First-principles data

Ir substituting for In in β-W-type Nb3In (1/8 substitution) was studied in HSE, where its electronic density of states near the Fermi level (within about 0.4 eV) equals 0.914 states/eV per atom.

Within WC, Si substituting for Sn (11-fold site) in Sc2Rh3Sn2 (R3m, #160) (1/8 substitution) is found to have an electronic density of states near the Fermi level (within about 0.4 eV) of 0.446 states/eV per atom.